Simulation summary

1. hexagonal titanium diboride (TiB₂) in P6/mmm, Ge diffusion by exchange with a vacancy, substituting for Ti, as a complex with a vacant Ti site: r²SCAN (remark: not checked against measurements; may not be converged with the cell's size) solute-vacancy binding energy (positive if they attract) 0.92 eV